Computed values

[PBEsol] CaF2-type NiSi2, Zn at the Ni position (remark: not checked against measurements): defect relaxation volume = 10.7 Å^3, biaxial strain coefficient of the formation energy, (001) plane, tensile strain positive = -61 meV/%, strain coefficient of the formation energy for uniaxial stress along [100], tension positive = -18 meV/%
[r²SCAN] a-In–Ga–Zn–O with cation ratio In:Ga:Zn = 5:1:6, O atom (bonded to 2 In and 1 Ga; to 3 In and 1 Ga without the defect; 3.43 Å from the defect) at interstitial H (charge -1; as H on metal; nearest metals In at 1.9 Å, Zn at 1.9 Å, Zn at 2.4 Å, In at 2.5 Å and Ga at 3.2 Å) (remark: such values missed their lab check; a learned potential made the glass; usually not the lowest form at this charge): ¹⁷O C_Q = -3.62 MHz, asymmetry parameter η of the electric field gradient tensor = 0.57
[RPBE] Ti substituting for Sc at the Σ5 (210)[001] symmetric tilt grain boundary in L12 Al3Sc, one solute atom per 1.12 nm² (remark: not checked against measurements): free-surface minus interface segregation energy per solute atom (Rice-Wang, negative = embrittling), with the most stable site on either fracture surface = -0.08 eV
[ωB97M(2)//PBE0-D3(BJ)] gas-phase reaction Te(NEt2)2 → Te(NHEt)(NEt2) + C2H4 (remark: not checked against measurements): enthalpy of activation, ΔH‡, at T = 298 K for one step = 263.4 kJ mol⁻¹
[LAK on r2SCAN geometries] O-site-doped ZnO (P63mc, [Se]/([Se]+[O]) = 6.25%, N_Se = 2.6×10²¹ cm⁻³), periodic dopants in the neutral charge state, lattice vectors of the r2SCAN-relaxed undoped host, spin-orbit effects omitted (remark: not checked against measurements; the valence band edge is ill-defined): change in energy with doping of the lowest level arising from valence band edge splitting = -0.095 eV, share of the valence-band-edge spectral weight in the lowest split level = 52 %, doping-induced shift of the second-lowest sublevel of the split valence band edge = 0.637 eV, VBM spectral weight (second split component from the bottom) = 31 %
[PBE0-D3(BJ)] gas-phase reaction GaCl2(NH2) → GaCl(NH2) + Cl (remark: not checked against measurements): enthalpy of bond dissociation at 298 K = 417.4 kJ mol⁻¹, ΔrS(298 K, 1 bar) = 141 J/(mol K)
[HSE06-D3(BJ)//r2SCAN+rVV10] α-cristobalite SiO2(101) with 4.9 Q3 silanols (single Si-OH) per nm², reaction O-WF5* + NH3 → O-WF4(NH2)* + HF (co-reactant's ligand exchange; following O-H* + WF6 → O-WF5* + HF; the grafted W is bonded to one O of the surface), periodic surface cell, 1.63 nm² (remark: not checked against measurements; other bonds change too): overall reaction energy, from separated reactants to separated products = 0.39 eV
[rev-vdW-DF2] aniline adsorbed on bare θ-TaN(0001), ending in Ta, coverage 1.12 per nm², intact (remark: the surface is metastable, as it has a lower form): min. d(C–Ta), adsorbate C to surface Ta = 2.12 angstrom
[r2SCAN+rVV10] initially clean α-Al2O3(0001) surface after adsorption of 7.3 HCl molecules per nm², 1.37 nm^2 surface supercell (remark: a rebuilt layer, which a real surface needn't reach): average Bader charge before modification on lifted surface Al bonded to 4 added Cl = 2.55 e, mean Bader charge of lifted surface Al bonded to 4 Cl from the added atoms, after modification = 2.47 e
[binary-encounter-Bethe (BEB) theory on Hartree-Fock orbitals with an ωB97M-V threshold] gaseous SeO2F2, name: difluorodioxoselenium (remark: not checked against measurements): total electron ionization cross section at 200 eV = 6.08 Å², total electron ionization cross section at 500 eV = 3.99 Å², total electron ionization cross section at 1000 eV = 2.53 Å²
[r2SCAN+rVV10//rev-vdW-DF2] reaction Al(C2H5)(Cp)* → Al(C2H5)* + (Cp)* on Al/Co-terminated CoAl(110) (remark: this method puts whole depositions too far uphill; the slab's lower magnetic state isn't used): surface reaction energy ΔE, each adsorbate in its own cell = 0.25 eV
[ωB97M-V/SMD//B3LYP-D4 with 12 explicit outer waters and a learned potential's vibrations] the aqueous conversion of [ZrF3(H2O)5]⁺ (square antiprismatic, singlet) to [ZrF3(H2O)4]⁺ (capped trigonal prismatic, singlet), balanced by liquid water (remark: not checked against measurements; unsure by about 10 kJ/mol): standard Gibbs energy change at 25 °C = 13.0 kJ mol⁻¹
[RPBE on r2SCAN geometries] Nb (space group Im-3m, no. 229), iridium on a niobium site at a coherent twin boundary (CTB) on (112), laterally displaced from the ideal structure (remark: not checked against measurements): segregation energy at the site closest to the fault plane (negative = bound) = 0.143 eV, minimum segregation energy among sites near the fault, negative if attractive = 0.111 eV
[optB88-vdW//r2SCAN+rVV10] clean TiSi2(001) with the C54 structure, reaction AcOH → OAc* + H* (by O-H scission, with further changes of bonds; AcOH = acetic acid), simulation cell cross-section 1.57 nm² (remark: not checked against measurements; other bonds change too; the slab has a lower form): ΔE, separated reactants → adsorbed products = -2.61 eV
[r²SCAN] Ta (space group Im-3m, no. 229), freestanding 1.17-nm-thick (110)-oriented thin film, 5 atomic planes, ordered array of 6.5 O adatoms per nm² on the upper surface, at 300 K, current flow in the [001] direction (remark: not checked against measurements): ballistic Landauer conductance per unit width at μ − EF = -0.2 eV = 20.7 G₀/nm, ballistic Landauer conductance per unit width at μ − EF = -0.1 eV = 20.4 G₀/nm, ballistic Landauer conductance per unit width at μ − EF = +0.1 eV = 19.3 G₀/nm, ballistic Landauer conductance per unit width at μ − EF = +0.2 eV = 19.0 G₀/nm
[ωB97M-V/SMD//B3LYP-D4] H3O⁺-mediated hydrolysis of the Si–C bond of the SiC or SiCO model cluster Si(OH)3-CH2SiH3 in water, explicit solvation by 3 extra waters, 1 molar etchant, dissociative channel (remark: this method missed its lab check; the change with temperature is unreliable; probably too high, as the hydronium must stay beside the bond): largest free energy barrier at 80 °C measured from the reactants or any preceding minimum = 175.8 kJ mol⁻¹, log10 of the pseudo-first-order Eyring rate constant per bond in s⁻¹ at 80 °C and 1 mol/L etchant = -13.1, largest free energy barrier at 160 °C measured from the reactants or any preceding minimum = 192.2 kJ mol⁻¹, log10 of the pseudo-first-order Eyring rate constant per bond in s⁻¹ at 160 °C and 1 mol/L etchant = -10.2
[r²SCAN] non-crystalline InGaZnO4, In atom (bonded to 4 O and 1 H; to 5 O without the defect; 1.89 Å from the defect) at an O vacancy holding two H (charge +2; as one H on metal and a hydroxyl; the missing O was bonded to 2 In, 1 Ga and 1 Zn; nearest metals In at 2.0 Å, Zn at 2.1 Å, Ga at 2.3 Å, In at 2.8 Å and Zn at 3.2 Å) (remark: not checked against measurements; a learned potential made the glass; without the cell's charged background, about 0.2 eV higher per unit of positive charge; with the core hole its sign may differ): initial-state In 1s core-level binding energy shift relative to the In average in the defect-free film = 0.12 eV, initial-state contribution to the In 1s binding energy shift, referenced to the same atom with no defect present = 0.51 eV
[r²SCAN] c-Si, Ga at a substitutional site complexed with C at an interstitial site, charge -1, Cs symmetry, atom: the defect's C, with 3 Si as neighbours: largest principal self-force constant with all other atoms frozen = 42.7 eV/Å², self-force constant along the middle principal axis with the rest of the lattice frozen = 21.3 eV/Å², smallest eigenvalue of the on-site force-constant matrix with all other atoms held fixed = 1.52 eV/Å²
[RPBE ΔSCF on r2SCAN+rVV10 geometries] bare CoSi2(111), ending in a Si-Co-Si trilayer, Si atom (in Cl2Si; bonded to 2 Cl, and to Co and Si of the surface) of reacted SiHCl3 (split into Cl2Si (on Co and Si), H (on Si) and Cl (on Co and Si)), coverage 0.91 per nm² (remark: not checked against measurements; other products may be lower): Si 2p3/2 core-level shift relative to Si bonded to H and 3 Cl in gas-phase SiHCl3, with the work function of the adsorbate-free surface added = -3.06 eV
[r²SCAN] surface V_Al on Ru2Al3(112) (Os2Al3 prototype, Al/Ru termination), non-reconstructed surface, lowest-γ termination (remark: not checked against measurements; this ideal face wouldn't be stable in equilibrium; uses lower magnetic states in which it wasn't relaxed): E_f^eff at 300 °C (relative to stoichiometric bulk) = 1.01 eV
[harmonic transition-state theory on optB88-vdW//rev-vdW-DF2] splitting of an adsorbed H2 molecule into 2 H adatoms on Zn-precovered Ir(111), Zn coverage 15.5 nm⁻², cell cross-section 1.03 nm^2 (remark: the same calculation in rev-vdW-DF2 missed its lab check on clean surfaces' barriers; only an estimate, as no saddle converged): lg(k_fwd/s⁻¹) at 200 °C = -5.1, lg(k_fwd/s⁻¹) at 300 °C = -2.5, lg(k_fwd/s⁻¹) at 400 °C = -0.7, log10 of the reverse reaction rate per site in s⁻¹ at unit coverages and 300 °C = 7.9, log10 of the reactive sticking coefficient at 300 °C = -13.7
[G0W0 from r2SCAN + r2SCAN+rVV10 relaxation energies] 2H-WSe2 (space group P63/mmc, no. 194), Si at the Se position (remark: not converged with the cell's size; not checked against measurements): ε(0/-1) − Ev = 0.63 eV
[PBE0-D3(BJ)//ωB97X-D3(BJ)] dissociative ionization of gaseous WCl3Br2 into WCl2Br2 + Cl⁺ + 2 e⁻ by electron impact (remark: not checked against measurements): thermochemical threshold Eth(0 K) = 15.71 eV
[r2SCAN on r2SCAN+rVV10 geometries] vacuum-separated Hf0.5Zr0.5O2 (100) slab containing 6 cation planes and constructed from the non-centrosymmetric orthorhombic structure (space group Pca2_1), polar c axis, layer-by-layer Hf/Zr ordering, 1 adsorbed HF per face per 26 Å² surface unit cell (remark: not checked against measurements; sensitive to the arrangement of H): vacuum level (VL) offset of the +P face with respect to the −P face = -0.22 eV
[r2SCAN+rVV10//rev-vdW-DF2] SiH4 on Rh(111) in the presence of preadsorbed acac (1.3 ligands/nm²), 1.57 nm² cell, acac: acetylacetonate (remark: the same calculation in rev-vdW-DF2 missed its lab check on clean surfaces; it may split as it lands; the slab's lower magnetic state isn't used): energy of adsorption (negative = exothermic) = -0.19 eV
[r2SCAN molecular dynamics] graphite(0001) slab, one impact of a neutral 30 eV Ar atom, incident along the normal, aimed at a point 0.1 Å from the highest C atom, on a line that passes 0.10 Å from C at the top and 1.36 Å from C at the top, slab at 0 K (remark: one trajectory, not a mean): kinetic energy of the remaining atoms at the end of the simulation (170 fs) = 11.07 eV, final potential energy gain after 170 fs = 8.70 eV, energy dissipated by the damping representing the surrounding solid by the end of the 170 fs run = 4.45 eV
[PBE0-D3(BJ)//ωB97X-D3(BJ)] the gas-phase dissociative ionization e⁻ + BaI2 → BaI⁺ + I + 2 e⁻ (remark: not checked against measurements): thermochemical threshold Eth(0 K) = 8.79 eV
[r²SCAN] O vacancy near the amorphous HfO2/amorphous SiO2 interface, 2.0 Å into the amorphous HfO2 from interface 1, total charge 0, reaction: among the atoms of the O vacancy + H2, a step that breaks Hf-H, Hf-O, Hf-H, Hf-O, Hf-O and Hf-H and forms Hf-O, Hf-H, Hf-O, Hf-O, Hf-O, Hf-O, Hf-H, Hf-H and O-Si (remark: one path at one site in one model; a more direct path may be much lower; may include a change elsewhere in the stack; a doubtful saddle; no saddle lies above both ends; not checked against measurements): transition-state energy relative to the isolated neutral site and gas-phase H2 = 0.17 eV
[r2SCAN-D4//ωB97X-D3(BJ)] the gas-phase dissociation WOF4(NHMe2) → WOF3(NHMe2) + F (remark: not checked against measurements): bond strength (BDE, 0 K) = 5.26 eV
[r2SCAN+rVV10] short-circuited LaNiO3/KNbO3/LaNiO3 (001) capacitor with a tetragonal P4mm film and NiO2-terminated electrodes, 17 cation planes thick, ending in KO, cubic perovskite LaNiO3 strained to fit the film, abrupt single-domain model, planes counted from the interface that the polarization points away from (remark: not checked against measurements): average cation charge from Bader analysis in cation layer 1 = 0.84 e, average cation charge from Bader analysis in cation layer 2 = 2.86 e, average cation charge from Bader analysis in cation layer 3 = 0.83 e, average cation charge from Bader analysis in cation layer 4 = 2.87 e, average cation charge from Bader analysis in cation layer 5 = 0.83 e, average cation charge from Bader analysis in cation layer 6 = 2.86 e
[PBEsol] La–Si co-doped polar o-phase ZrO2 (Pca2_1) with La on 12.5% and Si on 6.25% of cation sites, compensated by vacancies on 3.12% of O sites, 0 GPa, Zr26La4Si2O62 quasirandom supercell, single configuration, single domain, 1-axis on the long axis, 3-axis on the polarization vector as defined from cubic fluorite (remark: not checked against measurements; the polar phase is strongly distorted; functionals disagree widely): d33 = -7.5 pm/V, substrate-clamped piezoelectric response d33,f along c = -8.71 pm/V
[PBEsol + dilute-defect thermodynamics with r2SCAN vibrations] Al3Lu (space group Pm-3m, no. 221), vacant Al site (remark: the same calculation in r2SCAN missed its lab check on diffusion in compounds): log10 ceq (per lattice site) at 400 °C, stoichiometric composition = -10.0, log₁₀ of the thermal-equilibrium defect concentration per lattice site at 400 °C for an 0.2 at.% Al excess = -12.2, log₁₀ of the thermal-equilibrium defect concentration per lattice site at 400 °C for an 0.2 at.% Lu excess = -7.4